Compound  Space group  System  Method  Remark  ΔE$_{B}$(Be 1s) relative to the perfect crystal [eV]  Be 1s BE shift due to initial-state effects, relative to the perfect lattice [eV]  Screening contribution to the Be 1s binding-energy shift with respect to the pristine crystal [eV]
wurtzite BeO  P63mc  interstitial H, charge -1, atom: Be with 1 H at 1.43 Å and 4 O at 1.68 to 1.85 Å, 1.4 Å from the defect  r2SCAN ΔSCF  such values missed their lab check, which had only other elements  -0.89  -0.55  -0.34